| crystal | system | method | remark | result |
|---|---|---|---|---|
| gas-phase protolysis Ti(CH3CH(CH3)O)4 + N2H4 → Ti(CH3CH(CH3)O)3(NH2NH) + CH3CH(CH3)OH | - | transition-state theory with Eckart tunneling on ωB97M-V//ωB97X-D3(BJ) | this method missed its lab check on rates | log10 of the reaction efficiency k/k_coll at 100 °C in the high-pressure limit -11.3; log10 of the reaction efficiency k/k_coll at 200 °C in the high-pressure limit -10.2; log10 of the reaction efficiency k/k_coll at 300 °C in the high-pressure limit -9.5; log10 of the reaction efficiency k/k_coll at 400 °C in the high-pressure limit -8.9 |
| gas-phase abstraction from Ga(C2H5)3 by atomic oxygen to form Ga(C2H4)(C2H5)2 and OH | - | transition-state theory with Eckart tunneling on ωB97M-V//ωB97X-D3(BJ) | in ωB97M-V at 300 °C it's limited by collisions, so only an upper bound; overstated, as the saddle lies below the reactants; the pair may be trapped as a complex | log10 of the reaction efficiency k/k_coll at 100 °C in the high-pressure limit 0.0; log10 of the reaction efficiency k/k_coll at 200 °C in the high-pressure limit 0.0; log10 of the reaction efficiency k/k_coll at 300 °C in the high-pressure limit 0.0; log10 of the reaction efficiency k/k_coll at 400 °C in the high-pressure limit 0.0 |
| gas-phase ligand-exchange reaction IrCl(CO)3 + SiH3N(CH3)2 → Ir(N(CH3)2)(CO)3 + SiH3Cl | - | transition-state theory with Eckart tunneling on ωB97M-V//ωB97X-D3(BJ) | not checked against measurements | log10 of the reaction efficiency k/k_coll at 100 °C in the high-pressure limit -13.3; log10 of the reaction efficiency k/k_coll at 200 °C in the high-pressure limit -11.9; log10 of the reaction efficiency k/k_coll at 300 °C in the high-pressure limit -11.0; log10 of the reaction efficiency k/k_coll at 400 °C in the high-pressure limit -10.3 |
| gas-phase reaction InHCl2 + H2 → InH2Cl + HCl | - | transition-state theory with Eckart tunneling on ωB97M-V//ωB97X-D3(BJ) | this method missed its lab check on rates | log10 of the reaction efficiency k/k_coll at 100 °C in the high-pressure limit -20.6; log10 of the reaction efficiency k/k_coll at 200 °C in the high-pressure limit -16.9; log10 of the reaction efficiency k/k_coll at 300 °C in the high-pressure limit -14.5; log10 of the reaction efficiency k/k_coll at 400 °C in the high-pressure limit -12.8 |
| gas-phase ligand exchange Ir(acac)(cod) + BCl3 → Ir(cod)Cl + BCl2OC(CH3)(CHC(CH3)(O)) | acac: acetylacetonate, cod: 1,5-cyclooctadiene | transition-state theory with Eckart tunneling on ωB97M-V//ωB97X-D3(BJ) | not checked against measurements; overstated, as the saddle lies below the reactants | log10 of the reaction efficiency k/k_coll at 100 °C in the high-pressure limit -5.1; log10 of the reaction efficiency k/k_coll at 200 °C in the high-pressure limit -5.3; log10 of the reaction efficiency k/k_coll at 300 °C in the high-pressure limit -5.4; log10 of the reaction efficiency k/k_coll at 400 °C in the high-pressure limit -5.5 |
| vapor-phase protolysis SiH3N(CH3)2 + CH3SH -> SiH2(N(CH3)2)(SCH3) + H2 | - | transition-state theory with Eckart tunneling on ωB97M-V//ωB97X-D3(BJ) | this method missed its lab check on rates | log10 of the reaction efficiency k/k_coll at 100 °C in the high-pressure limit -27.9; log10 of the reaction efficiency k/k_coll at 200 °C in the high-pressure limit -23.2; log10 of the reaction efficiency k/k_coll at 300 °C in the high-pressure limit -20.2; log10 of the reaction efficiency k/k_coll at 400 °C in the high-pressure limit -18.0 |
| gas-phase reaction Ti(CH3)Cl3 + HCOOH → Ti(HCOO)Cl3 + CH4 | - | transition-state theory with Eckart tunneling on ωB97M-V//ωB97X-D3(BJ) | this method missed its lab check on rates | log10 of the reaction efficiency k/k_coll at 100 °C in the high-pressure limit -10.6; log10 of the reaction efficiency k/k_coll at 200 °C in the high-pressure limit -9.7; log10 of the reaction efficiency k/k_coll at 300 °C in the high-pressure limit -9.1; log10 of the reaction efficiency k/k_coll at 400 °C in the high-pressure limit -8.6 |
| the gas-phase ligand exchange Ni(Me-amd)2 + SiH2Cl2 → Ni(Me-amd)Cl + SiH2ClN(C(CH3)(NCH3))(CH3) | Me-amd: N,N'-dimethylacetamidinate | transition-state theory with Eckart tunneling on ωB97M-V//ωB97X-D3(BJ) | not checked against measurements; spin-contaminated; part of the path wasn't followed, so the barrier may be higher; needs a change of spin, so may be far slower; overstated, as the saddle lies below the reactants | log10 of the per-collision reaction probability for the singlet pathway at 100 °C in the high-pressure limit -2.3; log10 of the per-collision reaction probability for the singlet pathway at 200 °C in the high-pressure limit -3.1; log10 of the per-collision reaction probability for the singlet pathway at 300 °C in the high-pressure limit -3.6; log10 of the per-collision reaction probability for the singlet pathway at 400 °C in the high-pressure limit -3.9 |
| the gas-phase protolysis W(CH3O)Cl4 + CH3OH → W(CH3O)2Cl3 + HCl | - | transition-state theory with Eckart tunneling on ωB97M-V//ωB97X-D3(BJ) | this method missed its lab check on rates; overstated, as the saddle lies below the reactants; strong spin-orbit coupling is left out | log10 of the reaction efficiency k/k_coll at 100 °C in the high-pressure limit -3.1; log10 of the reaction efficiency k/k_coll at 200 °C in the high-pressure limit -3.6; log10 of the reaction efficiency k/k_coll at 300 °C in the high-pressure limit -4.0; log10 of the reaction efficiency k/k_coll at 400 °C in the high-pressure limit -4.2 |
| the gas-phase protolysis SiHCl3 + PH3 → PH2SiHCl2 + HCl | - | transition-state theory with Eckart tunneling on ωB97M-V//ωB97X-D3(BJ) | this method missed its lab check on rates | log10 of the reaction efficiency k/k_coll at 100 °C in the high-pressure limit -27.9; log10 of the reaction efficiency k/k_coll at 200 °C in the high-pressure limit -22.8; log10 of the reaction efficiency k/k_coll at 300 °C in the high-pressure limit -19.5; log10 of the reaction efficiency k/k_coll at 400 °C in the high-pressure limit -17.1 |
| gas-phase reaction Ta(OH)I4 + H2O → Ta(OH)2I3 + HI | - | transition-state theory with Eckart tunneling on ωB97M-V//ωB97X-D3(BJ) | this method missed its lab check on rates | log10 of the reaction efficiency k/k_coll at 100 °C in the high-pressure limit -5.4; log10 of the reaction efficiency k/k_coll at 200 °C in the high-pressure limit -5.3; log10 of the reaction efficiency k/k_coll at 300 °C in the high-pressure limit -5.2; log10 of the reaction efficiency k/k_coll at 400 °C in the high-pressure limit -5.1 |
| gas-phase reaction PtF6 + HI → PtF5I + HF | - | transition-state theory with Eckart tunneling on ωB97M-V//ωB97X-D3(BJ) | this method missed its lab check on rates; in ωB97M-V at 300 °C it's limited by collisions, so only an upper bound; one step's saddle wasn't found in DFT; overstated, as the saddle lies below the reactants; strong spin-orbit coupling is left out | log10 of the reaction efficiency k/k_coll at 100 °C in the high-pressure limit 0.0; log10 of the reaction efficiency k/k_coll at 200 °C in the high-pressure limit 0.0; log10 of the reaction efficiency k/k_coll at 300 °C in the high-pressure limit 0.0; log10 of the reaction efficiency k/k_coll at 400 °C in the high-pressure limit 0.0 |
| the gas-phase ligand exchange WH(O)Cl3 + SiH4 → WH2(O)Cl2 + SiH3Cl | - | transition-state theory with Eckart tunneling on ωB97M-V//ωB97X-D3(BJ) (ωB97X-V for some structures) | not checked against measurements; part of the path wasn't followed, so the barrier may be higher | log10 of the reaction efficiency k/k_coll at 100 °C in the high-pressure limit -14.3; log10 of the reaction efficiency k/k_coll at 200 °C in the high-pressure limit -12.2; log10 of the reaction efficiency k/k_coll at 300 °C in the high-pressure limit -10.9; log10 of the reaction efficiency k/k_coll at 400 °C in the high-pressure limit -9.9 |
| gas-phase ligand exchange Ir(hfac)(CO)2 + SiH3N(CH3)2 → Ir(N(CH3)2)(CO)2 + SiH3OC(CF3)(CHC(CF3)(O)) | hfac: hexafluoroacetylacetonate | transition-state theory with Eckart tunneling on ωB97M-V//ωB97X-D3(BJ) | not checked against measurements; a far lower saddle may exist | log10 of the reaction efficiency k/k_coll at 100 °C in the high-pressure limit -16.9; log10 of the reaction efficiency k/k_coll at 200 °C in the high-pressure limit -13.6; log10 of the reaction efficiency k/k_coll at 300 °C in the high-pressure limit -12.5; log10 of the reaction efficiency k/k_coll at 400 °C in the high-pressure limit -11.8 |
| gas-phase reaction ReCl5 + N2H4 → Re(NH2NH)Cl4 + HCl | - | transition-state theory with Eckart tunneling on ωB97M-V//ωB97X-D3(BJ) | this method missed its lab check on rates; overstated, as the saddle lies below the reactants; strong spin-orbit coupling is left out | log10 of the reaction efficiency k/k_coll at 100 °C in the high-pressure limit 0.0; log10 of the reaction efficiency k/k_coll at 200 °C in the high-pressure limit -0.5; log10 of the reaction efficiency k/k_coll at 300 °C in the high-pressure limit -1.2; log10 of the reaction efficiency k/k_coll at 400 °C in the high-pressure limit -1.7 |
| Ir(CO)3 + SiH3Cl abstraction channel of the gas-phase IrCl(CO)3 + SiH3 reaction | - | transition-state theory with Eckart tunneling on ωB97M-V//ωB97X-D3(BJ) | not checked against measurements; in ωB97M-V at 300 °C it's limited by collisions, so only an upper bound; overstated, as the saddle lies below the reactants; strong spin-orbit coupling is left out | log10 of the reaction efficiency k/k_coll at 100 °C in the high-pressure limit 0.0; log10 of the reaction efficiency k/k_coll at 200 °C in the high-pressure limit 0.0; log10 of the reaction efficiency k/k_coll at 300 °C in the high-pressure limit -0.2; log10 of the reaction efficiency k/k_coll at 400 °C in the high-pressure limit -0.6 |
| gas-phase oxidative addition of SiHCl3 to RhH(CO)3 to form RhH2(SiCl3)(CO)3 | - | transition-state theory with Eckart tunneling on ωB97M-V//ωB97X-D3(BJ) | this method missed its lab check on rates; overstated, as the saddle lies below the reactants; may be far slower at low pressure | log10 of the reaction efficiency k/k_coll at 100 °C in the high-pressure limit -4.5; log10 of the reaction efficiency k/k_coll at 200 °C in the high-pressure limit -4.9; log10 of the reaction efficiency k/k_coll at 300 °C in the high-pressure limit -5.1; log10 of the reaction efficiency k/k_coll at 400 °C in the high-pressure limit -5.3 |
| gas-phase ligand-exchange reaction WO2Cl2 + AlH(CH3)2 → WH(O)2Cl + Al(CH3)2Cl | - | transition-state theory with Eckart tunneling on ωB97M-V//ωB97X-D3(BJ) | not checked against measurements; in ωB97M-V at 300 °C it's limited by collisions, so only an upper bound; overstated, as the saddle lies below the reactants | log10 of the reaction efficiency k/k_coll at 100 °C in the high-pressure limit 0.0; log10 of the reaction efficiency k/k_coll at 200 °C in the high-pressure limit 0.0; log10 of the reaction efficiency k/k_coll at 300 °C in the high-pressure limit 0.0; log10 of the reaction efficiency k/k_coll at 400 °C in the high-pressure limit -0.3 |
| the gas-phase ligand exchange Sc(Me-amd)Cp2 + Si2H6 → ScHCp2 + CH3NC(CH3)N(CH3)SiH2SiH3 | Me-amd: N,N'-dimethylacetamidinate | transition-state theory with Eckart tunneling on ωB97M-V//ωB97X-D3(BJ) | not checked against measurements | log10 of the reaction efficiency k/k_coll at 100 °C in the high-pressure limit -19.0; log10 of the reaction efficiency k/k_coll at 200 °C in the high-pressure limit -15.0; log10 of the reaction efficiency k/k_coll at 300 °C in the high-pressure limit -13.3; log10 of the reaction efficiency k/k_coll at 400 °C in the high-pressure limit -12.3 |
| gas-phase reaction Ti(CH3O)3Cl + CH3OH → Ti(CH3O)4 + HCl | - | transition-state theory with Eckart tunneling on ωB97M-V//ωB97X-D3(BJ) | this method missed its lab check on rates | log10 of the reaction efficiency k/k_coll at 100 °C in the high-pressure limit -6.6; log10 of the reaction efficiency k/k_coll at 200 °C in the high-pressure limit -6.3; log10 of the reaction efficiency k/k_coll at 300 °C in the high-pressure limit -6.1; log10 of the reaction efficiency k/k_coll at 400 °C in the high-pressure limit -5.9 |
| the gas-phase protolysis YCl3 + HCOOH → Y(HCOO)Cl2 + HCl | - | transition-state theory with Eckart tunneling on ωB97M-V//ωB97X-D3(BJ) | this method missed its lab check on rates; in ωB97M-V at 300 °C it's limited by collisions, so only an upper bound; overstated, as the saddle lies below the reactants | log10 of the reaction efficiency k/k_coll at 100 °C in the high-pressure limit 0.0; log10 of the reaction efficiency k/k_coll at 200 °C in the high-pressure limit 0.0; log10 of the reaction efficiency k/k_coll at 300 °C in the high-pressure limit 0.0; log10 of the reaction efficiency k/k_coll at 400 °C in the high-pressure limit -0.1 |
| gas-phase reaction CpRh(C2H4)2 + CH3CH2OH → Rh(CH3CH2O)(C2H4)2 + C5H6 | - | transition-state theory with Eckart tunneling on ωB97M-V//ωB97X-D3(BJ) | this method missed its lab check on rates | log10 of the reaction efficiency k/k_coll at 100 °C in the high-pressure limit -24.8; log10 of the reaction efficiency k/k_coll at 200 °C in the high-pressure limit -21.0; log10 of the reaction efficiency k/k_coll at 300 °C in the high-pressure limit -18.4; log10 of the reaction efficiency k/k_coll at 400 °C in the high-pressure limit -16.6 |
| gas-phase ligand-exchange reaction BBr3 + TiCl4 → BBr2Cl + TiBrCl3 | - | transition-state theory with Eckart tunneling on ωB97M-V//ωB97X-D3(BJ) | not checked against measurements | log10 of the reaction efficiency k/k_coll at 100 °C in the high-pressure limit -10.0; log10 of the reaction efficiency k/k_coll at 200 °C in the high-pressure limit -9.0; log10 of the reaction efficiency k/k_coll at 300 °C in the high-pressure limit -8.3; log10 of the reaction efficiency k/k_coll at 400 °C in the high-pressure limit -7.9 |
| gas-phase reaction GaF3 + CH3SH → Ga(CH3S)F2 + HF | - | transition-state theory with Eckart tunneling on ωB97M-V//ωB97X-D3(BJ) | this method missed its lab check on rates; overstated, as the saddle lies below the reactants | log10 of the reaction efficiency k/k_coll at 100 °C in the high-pressure limit 0.0; log10 of the reaction efficiency k/k_coll at 200 °C in the high-pressure limit -0.4; log10 of the reaction efficiency k/k_coll at 300 °C in the high-pressure limit -1.0; log10 of the reaction efficiency k/k_coll at 400 °C in the high-pressure limit -1.5 |